Computed values

We ran r²SCAN on Ba3MoS6 in P-1, No. 2 and found that its formation energy per atom is -1.56 eV/atom.